| Formula | Space group | System | Method | Remark | Result |
|---|---|---|---|---|---|
| Ta4N3 | I4/mmm | diffusion of interstitial Fe, vacancy-ordered rock-salt structure | RPBE on r²SCAN geometries | not checked against measurements | migration barrier (in all three dimensions) 3.04 eV; solution energy at the highest saddle (against bulk Fe) 6.59 eV |
| reaction of BBr(NH2)2 with NH3 to form B(NH2)3 and HBr in the gas phase | - | - | ωB97M-V//ωB97X-D3(BJ) | - | reaction enthalpy at 298 K 6.6 kJ/mol; Gibbs energy of reaction at 100 °C and 1 bar 2.2 kJ/mol; Gibbs energy of reaction at 200 °C and 1 bar 1.5 kJ/mol; Gibbs energy of reaction at 300 °C and 1 bar 0.7 kJ/mol; Gibbs energy of reaction at 400 °C and 1 bar -0.1 kJ/mol |
| Zn-Ge codoped zincblende AlN with 16.7% and 16.7% of the cations replaced, respectively | - | stress-free, one quasi-random Al32Zn8Ge8N48 cell | HSE06 on r²SCAN+rVV10 geometries | this method missed its lab check | computed band gap (counting any defect levels) 3.62 eV |
| hexagonal La2O3(0001) hydroxylated to 10.0 OH groups/nm² | - | surface O atom (bonded to H and 2 La, and to Al of the adsorbate; 0.2 Å above the adsorbate-free surface's top heavy atom) beside the adsorbed product of the step O-AlMeCl* + H2O → O-AlCl(OH)* + CH4 (earlier: AlMe2Cl monomer binds at O-H and loses Me as CH4), coverage 0.83 per nm² | r²SCAN on r²SCAN+rVV10 geometries | one of several forms of this termination; the surface is metastable, as it has a lower form; the product may have lower forms | Bader charge of O (ground state) -1.45 e |
| non-crystalline In–Ga–Zn oxide with [In]:[Ga]:[Zn] = 2:3:1 | - | O atom (bonded to 1 In, 2 Ga and 1 Zn at 1.88 to 2.29 Å), defect-free, quenched sample 5 | LAK on r²SCAN geometries | such values missed their lab check; a learned potential made the glass | quadrupole coupling C_Q of ¹⁷O -3.07 MHz |
| bare InP(110) | - | surface P atom (bonded to 2 F and N of the adsorbate; 0.8 Å above the adsorbate-free surface's top heavy atom) beside reacted NF3 (split into N (on In and P), 2 × F (on P) and F (on In)), coverage 0.68 per nm² | HSE06 ΔSCF on r²SCAN+rVV10 geometries | its lab check passed, but had no case like this; other products may be lower | core-level P 2p3/2 binding energy (from the vacuum level of the adsorbate-free surface, calibrated to one measured line) 137.84 eV; core-level P 2p3/2 binding-energy shift (relative to the substrate's own line) 4.50 eV |
| tetragonal perovskite PbTiO3 | - | Mn dopant on a Pb site | HSE06 | this method missed its lab check on levels | zero phonon line (hole capture at charge 0) 1.59 eV |
| H-containing amorphous SiBCN (8 at.% H, simulated as Si28B24N54C8H10) | - | one Xe atom, at one cell's bottleneck, in a ring of 5 Si, 4 B, 1 C and 8 N atoms, centred 1.65 Å from the nearest atom of the undisturbed glass, closest contact Xe to H 2.00 Å, at the transition state | r²SCAN+rVV10 | the glass is a bond-switching model | harmonic wavenumber of the guest with the glass held still (highest mode) 170 cm-1; harmonic wavenumber of the guest with the glass held still (2nd highest mode) 90 cm-1 |
| amorphous Al2O3 sandwiched between W(110) electrodes with 6.2 additional O atoms/nm² | - | O atom (bonded to 1 Si at 1.61 Å and 2 Al at 1.83 to 1.97 Å; bonded to the added Si; 3.8 Å into the amorphous Al2O3 from the electrode's outer plane) at Si on Al's site (3.1 Å into the amorphous Al2O3 from the electrode's outer plane) in a stack | r²SCAN ΔSCF | atoms' shifts narrowly missed their lab check; one small model of the interface; the stack has a lower, rebuilt form; includes a wider rearrangement of the stack; the oxide's binding energies are probably too high | core-level O 1s binding energy (from the Fermi level, calibrated to one measured line) 532.90 eV |
| the aqueous conversion of [Mn(C2H5NO2)(OH)(H2O)4]²⁺ (octahedral, quintet, ligand bound by 1 carboxyl O, protonated at amine N) to [Mn(C2H5NO2)(OH)(H2O)3]²⁺ (octahedral, quintet, ligand bound by 2 carboxyl O, protonated at amine N) | - | balanced by liquid water; ligand, in any protonation state: glycinate | PBE0-D3(BJ)/SMD//B3LYP-D4 with no outer waters | not checked against measurements | standard Gibbs energy change at 25 °C 19.7 kJ/mol |
| amorphous In-Zn-O with In:Zn = 1:1 | - | O atom (bonded to 3 In at 2.08 to 2.13 Å), defect-free, quenched sample 6 | LAK on r²SCAN geometries | such values missed their lab check; a learned potential made the glass | quadrupole coupling C_Q of ¹⁷O 4.88 MHz |
| non-crystalline In–Ga–Zn oxide with [In]:[Ga]:[Zn] = 2:1:3 | - | H atom (neighbours Zn at 1.81 Å (which has 3 O), In at 1.88 Å (3 O); nearest O at 2.78 and 2.86 Å) at an O vacancy holding one H (charge +1; as H on metal; the missing O was bonded to 2 In and 2 Zn; nearest metals Zn at 2.0 Å, In at 2.1 Å, In at 2.4 Å, Zn at 2.5 Å and Zn at 3.5 Å) | LAK on r²SCAN geometries | such values missed their lab check, which had only other elements; a learned potential made the glass | quadrupole coupling C_Q of ²H 0.037 MHz; field-gradient asymmetry η 0.74 |
| NH3* + F* → NH2* + HF* over the Al/Cu-terminated (101) face of theta-CuAl2 | - | - | harmonic transition-state theory on RPBE//rev-vdW-DF2 | - | log10 of the backward rate constant in s⁻¹ (300 °C, per site at unit coverages) 10.9 |
| CoSi2 | Fm-3m | H at an interstitial site, another low site, H next to 2 Si and 2 Co, 1.33 Å from the nearest ideal Si site | PBEsol on rescaled r²SCAN geometries | not checked against measurements | relative energy (above r2SCAN's most stable site, which has H next to 1 Co; without zero-point energy) 0.28 eV |
| bilayer of GaSe-type Ga2SSe (Se-Ga-Ga-S from the bottom) on SnS2 in AbC CbbC stacking | - | sites lettered from the bottom, anions in capitals, strained to a common lattice | r²SCAN+rVV10 | not checked against measurements | energy relative to AbC AccA stacking 68.74 meV per unit cell; interlayer spacing between the facing atomic planes 3.848 Å; electrostatic potential step (vacuum above minus below) -207.0 mV |
| HfZrO4 | Pc | defect pair of a La dopant on a Hf site and an Al dopant on a Zr site, polar orthorhombic phase, Hf and Zr in alternate (001) planes, charge -2, atom: Hf with 7 O at 1.99 to 2.31 Å, 3.8 Å from the defect | PBEsol ΔSCF on r²SCAN geometries | such values missed their lab check, which had only other elements; the frozen core may make Hf's shifts 10 to 20% too large | core-level Hf 4f binding-energy shift (relative to the perfect crystal) -0.53 eV |
| B substituting for Si at the metastable form of the coincidence interface of Si-terminated NiSi2(111) with N-terminated TiN(111) | - | one solute atom per 0.88 nm², matched at 7:12 surface cells, rotated by 10.9°, TiN strained by -2.8% and -2.8% | r²SCAN | this method missed its lab check; an idealized interface, with no sites tried inside the TiN; the clean interface may be only metastable; the fracture surfaces are metastable; the conductor would break within itself first | Rice-Wang change in the work of separation per solute atom (negative if embrittling) (solute on the TiN fracture surface) -0.97 eV; change in the work of separation per area (solute on the TiN fracture surface) -0.18 J/m² |
| P-4m2 GaAlAs2 doped with 1.4×10²¹ cm⁻³ C (12.5% of the Al sites) | - | ordered alloy, periodic array of neutral dopants, at the undoped r2SCAN lattice, no spin-orbit coupling | HSE06 on r²SCAN geometries | not checked against measurements | share of the conduction band edge on C 2.2 %; spin splitting of the conduction band edge (minority minus majority) 0.020 eV |
| O vacancy with added NH near the interface of SiO2 on the polar faces of 4H-SiC (model 3) | - | 0.8 Å into the amorphous SiO2 from interface 1, the Si face, (0001), of 4H-SiC against SiO2 | r²SCAN | one site in one model; not checked against measurements | binding energy (positive if bound) relative to a free NH radical (charge 0 before and after) 5.32 eV; binding energy (positive if bound) relative to a free NH radical (Fermi level at the VBM of 4H-SiC) 5.32 eV; binding energy (positive if bound) relative to a free NH radical (Fermi level at mid-gap of 4H-SiC) 5.32 eV; binding energy (positive if bound) relative to a free NH radical (Fermi level at the CBM of 4H-SiC) 5.32 eV |
| HCOO adsorbed on Ir(211) precovered with 12.8 F per nm² | - | 1.09 nm² cell | rev-vdW-DF2 | - | net Bader charge on the adsorbate -0.32 e; work function change on adsorption -0.49 eV; highest harmonic wavenumber of the adsorbate 2999 cm-1 |
| otherwise hydrogen-saturated 2×1 silicon (001) surface | - | band of the Si-Si stretch of SiH3 bonded to Si (mixed with the motion of the slab's own bonds; one mode per cell) at the reacting site after the step Si2H6(g) → SiH3* + SiH3* (at the two atoms of one dimer (bare Si and bare C)), 2.4 nm² cell | rev-vdW-DF2 | not checked against measurements; the product may have lower forms; less sure, as it couples to atoms that were held | infrared intensity (per cell, field normal to the surface) 0.4 km/mol |
| amorphous Si2N2O terminated with 1.7 NH2, 3.4 OH and 3.4 NH groups per nm² | - | etch step (*N)(*O)2SiF + H2O(g) → (*N)(*O)SiF(OH) + *OH (H2O breaking the Si-O back bond), at the Si that starts bonded to F at 1.59, O at 1.62, O at 1.62 and N at 1.70 Å, whose 1.62 Å bond breaks, 1.18 nm² cell | rev-vdW-DF2//r²SCAN+rVV10 | r2SCAN+rVV10 missed its lab check on barriers; its edge-sharing tetrahedra may be unusually reactive; one patch of a glass that a learned potential made; one site of one small amorphous model; the surface is metastable, as it has a lower form | activation barrier (from the adsorbed state) 1.50 eV; transition-state energy (relative to the separated reactants) 0.70 eV; reverse barrier 0.85 eV |
| non-crystalline In–Ga–Zn oxide with [In]:[Ga]:[Zn] = 10:1:1 | - | In atom (bonded to 6 O; to 5 O without the defect; 2.68 Å from the defect) at interstitial H (charge -1; as a hydroxyl; nearest metals In at 2.7 Å, In at 2.8 Å, In at 2.8 Å, In at 3.0 Å and In at 3.0 Å) | r²SCAN | such values missed their lab check, which had only other elements; a learned potential made the glass; metals trap two of the electrons, and in HSE06 such forms are almost never as stable as charge +1; includes a lasting rearrangement of the glass | quadrupole coupling C_Q of ¹¹⁵In 231 MHz; field-gradient asymmetry η 0.67 |
| formation of COOH* and H* from HCOOH* on the Rh(111) slab with Cp preadsorbed at a surface density of 1.9 nm⁻² | - | 1.57 nm² cell | harmonic transition-state theory on optB88-vdW//rev-vdW-DF2 | the same calculation in rev-vdW-DF2 missed its lab check on clean surfaces' barriers | log10 of the backward rate constant in s⁻¹ (300 °C, per site at unit coverages) 3.2 |
| rhombohedral LaAlO3 | - | defect pair of a Si dopant on an Al site and a N dopant on an O site, in its lowest form at each charge | HSE06 | rough, as the host's stress is far from linear; not checked against measurements | relaxation volume (charge +4, Fermi level at the valence band top) 15.2 Å³; relaxation volume (charge +4, Fermi level at the conduction band bottom) 9.4 Å³; slope of the formation energy with tensile biaxial strain in the (001) plane (charge +4, Fermi level at the valence band top) -264 meV/%; slope of the formation energy with tensile strain under uniaxial stress along [100] (charge +4, Fermi level at the valence band top, minimum over orientations) -185 meV/%; slope of the formation energy with tensile strain under uniaxial stress along [100] (charge +4, Fermi level at the valence band top, maximum over orientations) 36 meV/% |
| gas-phase dissociative ionization e⁻ + Se(NH2)(NHtBu) → Se(NHtBu)⁺ + NH2 + 2 e⁻ | - | - | ωB97M-V//ωB97X-D3(BJ) | not checked against measurements | thermochemical threshold energy at 0 K 9.99 eV |
| stack of two WSSe monolayers with opposing dipoles (Se-W-S/S-W-Se) in the AbA BcB arrangement | - | under a vertical pressure of 8 GPa, sites lettered from the bottom, anions in capitals | r²SCAN+rVV10 | not checked against measurements | computed band gap 0.66 eV |
| non-crystalline In–Ga–Zn oxide with [In]:[Ga]:[Zn] = 3:2:1 | - | O atom (bonded to 2 In and 1 Ga at 1.89 to 2.16 Å), defect-free, quenched sample 8 | LAK on r²SCAN geometries | such values missed their lab check; a learned potential made the glass | quadrupole coupling C_Q of ¹⁷O 3.54 MHz |
| amorphous In-Zn-O with In:Zn = 5:1 | - | Zn atom (bonded to 4 O at 1.97 to 2.11 Å), defect-free, quenched sample 5 | LAK on r²SCAN geometries | such values missed their lab check; a learned potential made the glass | quadrupole coupling C_Q of ⁶⁷Zn 24.2 MHz |
| baddeleyite (ZrO2) | - | Tc dopant on a Zr site, charge -1, spin 1, about C1 symmetry, nucleus: O with 2 Zr at 2.00 to 2.13 Å and 1 Tc at 2.02 Å, 2.02 Å from the atom with the most spin | r²SCAN on HSE06 geometries | in a test radical the isotropic part was over 25% off the all-electron value | isotropic ¹⁷O hyperfine coupling a -2.60 MHz; axial ¹⁷O hyperfine coupling b (A∥ = a + 2b) -2.83 MHz |
| GaF3 (01-12) with one GaF3 unit added | - | reaction Ga(C2H5)* + 2 F* → GaF2(C2H5)(g) at the added Ga atom (originally bonded to 6 F), 2.01 nm² cell | RPBE//r²SCAN+rVV10 | not checked against measurements | desorption energy of the etch product 1.04 eV |
| MgO | - | defect pair of H at an interstitial site and a B dopant on a Mg site, charge +1, spin 1/2, about Cs symmetry, nucleus: H with 1 O at 1.15 Å, part of the defect, 1.56 Å from the atom with the most spin | PBEsol on HSE06 geometries | this charge is never the stable one | isotropic ¹H hyperfine coupling a 203 MHz; axial ¹H hyperfine coupling b (A∥ = a + 2b) 39.0 MHz; net spin on the atom (in its Voronoi cell) 0.255 electrons |